gas-phase reaction Zr(NEtMe)4 + NH3 → Zr(NH2)(NEtMe)3 + HNEtMe / transition-state theory on ωB97M-V//PBE0-D3(BJ) (remark: not checked against measurements; the barrier from the reactants' complex may be much higher) / log10 of the effective first-order rate constant in s⁻¹ for 100 Pa of coreactant at 200 °C: -0.3 / log10 of the effective first-order rate constant in s⁻¹ for 100 Pa of coreactant at 300 °C: 0.1 / log10 of the effective first-order rate constant in s⁻¹ for 100 Pa of coreactant at 400 °C: 0.4